Computed values

PBE+D3(BJ) predicts that lautite (AsCuS) has a density of states within about 0.4 eV of the Fermi level of 0.106 states/eV per atom.
DFT (PBEsol) gives the (11-20) surface of α-LiGaO2 in R-3m (4.3 Å film) (remark: doubtful: it includes the strain energy of another functional's geometry) a surface energy of 1.97 J/m².
HSE06 hybrid DFT predicts that the (11-20) BrC2Y3 surface in P-3m1 (d_slab = 7.2 Å) has an electron affinity of 1.84 eV.
PBE+rVV10L predicts that MgP2S6Ti in C2 (remark: not the ground state) has a density of states at the Fermi level of 0.413 states/eV per atom, a spin polarisation near the Fermi level of 51.84 % and a largest spin moment on one atom of 1.173 μB.
DFT-LDA gives I on the Te site (ITe) in Te2Zr in P-3m1 (doped at 1 in 18, biaxially strained by -0.75% in the (0001) plane) a density of states within about 0.4 eV of the Fermi level of 0.372 states/eV per atom.
DFT (PBEsol) predicts that a 2D form of AsBrTa in R3m (1-layer slab) has a density of states within about 0.2 eV of the Fermi level of 1.043 states/eV per atom.
RPBE predicts that the (110) surface of TiWCr2C2 in P4mm (8.5 Å film) (remark: doubtful) has a computed band gap of 0.00 eV.
LAK gives neutral antisite As on the Ga sublattice (AsGa) in As3GaIn3P in Pmm2 (32-atom cell, chemical potentials of the pure elements) (remark: doubtful: it includes the strain energy of another functional's geometry) a defect formation energy of 2.43 eV.
r2SCAN meta-GGA gives the (11-20) R8 Si surface (hydrogen-terminated film, 11.7 Å thick) a surface energy relative to the bulk and H2 molecules of 0.063 J/m².
HSE06 hybrid DFT gives CdO2Zn in P-4m2 a computed widest gap near the Fermi level of 1.427 eV and a computed gap between filled and empty levels of 1.427 eV.
HSE06@PBE predicts that the (11-20) MgO2Zn surface in P3m1 (d_slab = 4.9 Å) has an ionization potential of 7.15 eV.
PBE+D3(BJ) predicts that a 2D form of HfSe2Te2Zr in Pm (1-layer slab) has a mean distance to the nearest neighbour of 2.738 Å, a height between the outermost atoms of 3.391 Å, a lattice constant a of 3.821 Å and a lattice constant b of 6.612 Å.
DFT (PBE) gives Co2GeSi in P21 an energy of formation of -0.37 eV per atom.
DFT (PBE) gives the (001) surface of MnCu5 in P2/m (6.3 Å film) a mean distance to the nearest neighbour of 2.576 Å, a distance between the film's outermost nuclei of 4.231 Å and a shortest distance between two atoms of 2.568 Å.
HSE06@PBE predicts that neutral antisite Li on the Na sublattice (LiNa) (site 2 of 2) in F5LiNa4 in R-3m (30-site supercell) has a computed widest gap near the Fermi level of 8.621 eV and a computed gap between filled and empty levels of 8.621 eV.
PBE+D4 predicts that the (11-20) HgSeTeZn surface in R3m (d_slab = 8.8 Å) has an electron affinity of 4.05 eV.